First-principles data

C16 CuAl2 by r²SCAN+D3(BJ) → electronic DOS in a window of about ±0.2 eV centered on the Fermi energy 0.316 states/eV per atom
In2PSb (P3m1), (11-20) surface, 8.9 Å film by r²SCAN → CBM depth below vacuum 3.90 eV
Al3As2Sb (P3m1), neutral As-on-Sb antisite, 54-atom cell by WC → calculated largest energy gap near the Fermi level 0.817 eV, calculated gap between the highest occupied and lowest unoccupied levels 0.817 eV
A15 IrNb3, neutral Ir vacancy (V_{Ir}), Nb-rich limit, 32-atom supercell by PBEsol → E_form 3.53 eV
fluorite-type cobalt disilicide (Fm-3m, no. 225), (111) face, 15.5 Å thick layer by MACE-MPA-0 (machine-learned potential) → surface formation energy 1.51 J/m^2
B5P3As2 (Imm2, no. 44), substitutional Se on the P site (Se_{P}) (site 2 of 2), substitution level 1/9 by r²SCAN → lattice parameter a 3.300 Å, length of lattice vector b 16.41 Å, unit-cell edge length c 4.651 Å, avg. dopant–NN distance (4 neighbors) 2.122 Å, relative change in mean atomic volume 1.316 %
Mo3TlSe3 (P63/m), (0001) surface, 8.9 Å film by WC → E_vac − E_F 4.49 eV
AlGa2InSb4 (R3m, no. 160), (11-20) face, 11.0 Å thick layer by r²SCAN+rVV10 (remark: doubtful: it includes the strain energy of another functional's geometry) → surface formation energy 0.63 J/m^2
Ta2WSi6 (C222), (001) surface, 6.5 Å film by PBE → electronic DOS in a window of about ±0.2 eV centered on the Fermi energy 0.775 states/eV per atom
Hg2SSe (P3m1, no. 156), (11-20) face, 4.3 Å thick layer by PBE → ionization potential 5.48 eV
W2S3Se (Pm) by r²SCAN+rVV10 → directionally averaged hole effective mass (harmonic mean) 0.689 m_e
Ge4STe3 (Pm, no. 6), neutral Ge vacancy (V_{Ge}) (next to 2 S and 2 Te), pure-element reservoirs, 32-atom supercell by PBEsol → E_form -0.10 eV